Calculations on the Y-Ti pair (Y_Zr–Ti_Hf) in HfZrO4 (HZO) (Pc, no. 7) (polar orthorhombic phase, Hf and Zr in alternate (001) planes, charge 0, spin 1/2, about C1 symmetry, nucleus: O with 2 Hf at 2.02 to 2.19 Å and 1 Zr at 2.16 Å, 4.96 Å from the atom with the most spin) with HSE (remark: a lower, rearranged state exists) yield a ¹⁷O Fermi contact term of -4.21 MHz, an anisotropic ¹⁷O hyperfine coupling constant b (A∥ = a + 2b) of -3.99 MHz, an e²qQ/h for ¹⁷O of 1.77 MHz, an asymmetry parameter η of 0.42, an atomic spin population (Voronoi partitioning) of 0.022 electrons and a s-projected spin magnetization within the atom's PAW sphere of 0.001 electrons.

With HSE, we obtain for the H-Sr pair (H_i–Sr_La) in hexagonal lanthana (charge -1, spin 1/2, about Cs symmetry, nucleus: O with 3 La at 2.32 to 2.34 Å, 1 H at 2.47 Å and 1 Sr at 2.58 Å, 2.47 Å from the atom with the most spin) (remark: this charge is never the stable one) a ¹⁷O Fermi contact term of -12.2 MHz, an anisotropic ¹⁷O hyperfine coupling constant b (A∥ = a + 2b) of -10.1 MHz, an e²qQ/h for ¹⁷O of -0.73 MHz, an asymmetry parameter η of 0.51, an atomic spin population (Voronoi partitioning) of 0.056 electrons and a s-projected spin magnetization within the atom's PAW sphere of 0.002 electrons.

With r2SCAN on HSE06 geometries, we obtain for N on O's site next to a vacancy of Al in theta-Al2O3 (C2/m) (charge +3, spin 1/2, on the Al site with 4 O at a mean 1.77 Å and the O site with 3 Al at a mean 1.83 Å, about Cs symmetry, nucleus: O with 3 Al at 1.76 to 1.86 Å, 2.99 Å from the atom with the most spin, mean of 2 alike) (remark: in a test radical the isotropic part was over 25% off the all-electron value) a ¹⁷O Fermi contact term of -4.60 MHz and an anisotropic ¹⁷O hyperfine coupling constant b (A∥ = a + 2b) of -1.66 MHz.

Calculations on the W-Si pair (W_Hf–Si_Hf) in monoclinic hafnia (P2_1/c, no. 14) (charge +1, spin 1/2, about C1 symmetry, nucleus: O with 1 W at 1.99 Å and 2 Hf at 2.10 to 2.14 Å, 1.99 Å from the atom with the most spin) with PBEsol on HSE06 geometries yield a ¹⁷O Fermi contact term of 2.94 MHz, an anisotropic ¹⁷O hyperfine coupling constant b (A∥ = a + 2b) of -5.31 MHz, an e²qQ/h for ¹⁷O of -2.37 MHz and an atomic spin population (Voronoi partitioning) of 0.045 electrons.

With r2SCAN on HSE06 geometries, we obtain for the H-La pair (H_i–La_Zr) in zircon-type ZrSiO4 (charge +1, spin 1/2, about C1 symmetry, nucleus: O with 1 Si at 1.68 Å, 1 Zr at 2.22 Å and 1 La at 2.58 Å, with the most spin) (remark: this charge is never the stable one; in a test radical the isotropic part was over 25% off the all-electron value) a ¹⁷O Fermi contact term of -66.2 MHz and an anisotropic ¹⁷O hyperfine coupling constant b (A∥ = a + 2b) of -62.8 MHz.

With DD-PBE0 on HSE06 geometries, we obtain for the vacancy-Be pair (V_O–Be_Ga) in β-gallium(III) oxide (charge 0, spin 1/2, on the Ga site with 4 O at a mean 1.84 Å and the O site with 3 Ga at a mean 1.91 Å, about Cs symmetry, nucleus: O with 4 Ga at 1.88 to 2.07 Å, 2.06 Å from the atom with the most spin) (remark: this charge is never the stable one) a ¹⁷O Fermi contact term of -145 MHz, an anisotropic ¹⁷O hyperfine coupling constant b (A∥ = a + 2b) of -9.80 MHz, an e²qQ/h for ¹⁷O of -2.53 MHz and an atomic spin population (Voronoi partitioning) of 0.078 electrons.

With DD-PBE0 on HSE06 geometries, we obtain for the Ta-Sc pair (Ta_Zr–Sc_Zr) in m-zirconium dioxide (charge -1, spin 1/2, about C1 symmetry, nucleus: O with 1 Ta at 2.17 Å and 3 Zr at 2.17 to 2.28 Å, 2.17 Å from the atom with the most spin) a ¹⁷O Fermi contact term of 1.54 MHz, an anisotropic ¹⁷O hyperfine coupling constant b (A∥ = a + 2b) of -3.30 MHz, an e²qQ/h for ¹⁷O of -1.07 MHz and an atomic spin population (Voronoi partitioning) of 0.035 electrons.

Calculations on substitutional Cr on the Sn site in rutile tin dioxide (charge +2, spin 1, about C2v symmetry, nucleus: O with 2 Sn at 2.21 Å and 1 Cr at 2.26 Å, 2.26 Å from the atom with the most spin) with DD-PBE0 on HSE06 geometries yield a ¹⁷O Fermi contact term of -27.4 MHz, an anisotropic ¹⁷O hyperfine coupling constant b (A∥ = a + 2b) of -66.8 MHz, an e²qQ/h for ¹⁷O of -13.4 MHz and an atomic spin population (Voronoi partitioning) of 0.921 electrons.

With PBEsol on HSE06 geometries, we obtain for the vacancy-La pair (V_O–La_Hf) in zircon-type hafnium silicate (charge -2, spin 1/2, about Cs symmetry, nucleus: O with 1 Si at 1.62 Å, 1 Hf at 2.08 Å and 1 La at 2.48 Å, 5.16 Å from the atom with the most spin, mean of 2 alike) a ¹⁷O Fermi contact term of -8.51 MHz, an anisotropic ¹⁷O hyperfine coupling constant b (A∥ = a + 2b) of -1.84 MHz, an e²qQ/h for ¹⁷O of -3.59 MHz and an atomic spin population (Voronoi partitioning) of 0.027 electrons.

Calculations on substitutional Hf on the Mg site in MgO (magnesium oxide) (charge +1, spin 1/2, about D4h symmetry, nucleus: O with 5 Mg at 2.07 to 2.14 Å and 1 Hf at 2.17 Å, 2.17 Å from the atom with the most spin, mean of 4 alike) with DD-PBE0 on HSE06 geometries yield a ¹⁷O Fermi contact term of -0.80 MHz, an anisotropic ¹⁷O hyperfine coupling constant b (A∥ = a + 2b) of -7.27 MHz, an e²qQ/h for ¹⁷O of 0.94 MHz and an atomic spin population (Voronoi partitioning) of 0.064 electrons.

Calculations on the Mg-Ag pair (Mg_Zn–Ag_Zn) in ZnO (zinc oxide) (charge 0, spin 1/2, about C1 symmetry, nucleus: O with 1 Mg at 1.92 Å, 2 Zn at 1.97 to 1.99 Å and 1 Ag at 2.09 Å, 2.09 Å from the atom with the most spin) with HSE yield a ¹⁷O Fermi contact term of -20.7 MHz, an anisotropic ¹⁷O hyperfine coupling constant b (A∥ = a + 2b) of -24.1 MHz, an e²qQ/h for ¹⁷O of -2.78 MHz, an asymmetry parameter η of 0.82, an atomic spin population (Voronoi partitioning) of 0.142 electrons and a s-projected spin magnetization within the atom's PAW sphere of 0.004 electrons.

With PBEsol on HSE06 geometries, we obtain for substitutional Pd on the Ti site in antiferrodistortive STO (charge -1, spin 1/2, about C1 symmetry, nucleus: O with 1 Ti at 1.88 Å, 1 Pd at 2.01 Å and 4 Sr at 2.67 to 2.86 Å, 2.01 Å from the atom with the most spin) (remark: some of the distortion may be the host's own) a ¹⁷O Fermi contact term of -19.9 MHz, an anisotropic ¹⁷O hyperfine coupling constant b (A∥ = a + 2b) of -3.73 MHz, an e²qQ/h for ¹⁷O of -4.78 MHz and an atomic spin population (Voronoi partitioning) of 0.022 electrons.

With HSE, we obtain for substitutional W on the Ga site in InGaZnO4 (IGZO) (P2/m, no. 10) (Ga and Zn ordered in rows, charge +2, spin 1/2, about Cs symmetry, nucleus: O with 1 W at 1.86 Å and 2 Zn at 2.06 Å, 1.86 Å from the atom with the most spin) (remark: sensitive to the k-mesh) a ¹⁷O Fermi contact term of -2.85 MHz, an anisotropic ¹⁷O hyperfine coupling constant b (A∥ = a + 2b) of -12.4 MHz, an e²qQ/h for ¹⁷O of 4.69 MHz, an asymmetry parameter η of 0.20, an atomic spin population (Voronoi partitioning) of 0.073 electrons and a s-projected spin magnetization within the atom's PAW sphere of 0.001 electrons.

Calculations on the H-N pair (H_i–N_O) in quartz-type germania (charge +1, spin 1/2, about C1 symmetry, nucleus: O with 2 Ge at 1.74 to 1.75 Å, 3.16 Å from the atom with the most spin) with HSE yield a ¹⁷O Fermi contact term of -1.44 MHz, an anisotropic ¹⁷O hyperfine coupling constant b (A∥ = a + 2b) of -2.35 MHz, an e²qQ/h for ¹⁷O of -7.33 MHz, an asymmetry parameter η of 0.45, an atomic spin population (Voronoi partitioning) of 0.012 electrons and a site-projected net spin of p character (PAW sphere) of 0.010 electrons.

With DD-PBE0 on HSE06 geometries, we obtain for Ga on Si's site next to S on O's site in alpha-quartz SiO2 (P3221) (charge 0, spin 1/2, about C1 symmetry, nucleus: O with 2 Si at 1.61 to 1.62 Å, 3.07 Å from the atom with the most spin) a ¹⁷O Fermi contact term of -3.76 MHz, an anisotropic ¹⁷O hyperfine coupling constant b (A∥ = a + 2b) of -1.37 MHz, an e²qQ/h for ¹⁷O of -5.63 MHz and an atomic spin population (Voronoi partitioning) of 0.008 electrons.

With DD-PBE0 on HSE06 geometries, we obtain for the F-F pair (F_O–F_O) in rutile titanium dioxide (P4_2/mnm, no. 136) (charge 0, spin 1, about C2 symmetry, nucleus: O with 3 Ti at 1.86 to 2.03 Å, 2.03 Å from the atom with the most spin, mean of 2 alike) a ¹⁷O Fermi contact term of 2.47 MHz, an anisotropic ¹⁷O hyperfine coupling constant b (A∥ = a + 2b) of -1.12 MHz and an atomic spin population (Voronoi partitioning) of 0.013 electrons.